DFT results

Task: estimate the LAK on r²SCAN geometries result for an O atom (bonded to 1 In and 2 Ga; to 1 In, 2 Ga and 1 Zn without the defect; 2.96 Å from the defect) at an O vacancy (charge 0; the missing O was bonded to 1 In, 1 Ga and 1 Zn; nearest metals Zn at 1.7 Å, Ga at 1.7 Å, In at 2.5 Å, Ga at 2.6 Å and In at 2.9 Å) in glassy InGaZnO4 (remark: such values missed their lab check; a learned potential made the glass; includes a lasting rearrangement of the glass).
Answer: ¹⁷O quadrupolar coupling constant C_Q 3.66 MHz